amorphous-phase InGaZnO4, Zn atom (bonded to 4 O; 3.51 Å from the defect) at an O vacancy (charge +2; the missing O was bonded to 1 Ga and 2 Zn; nearest metals Zn at 2.2 Å, Ga at 2.5 Å, Zn at 2.8 Å, Ga at 3.1 Å and Ga at 3.5 Å) | DFT (r2SCAN) (remark: such values missed their lab check; a learned potential made the glass) | QCC C_Q for Zn-67: 22.5 MHz | asymmetry parameter η of the electric field gradient tensor: 0.59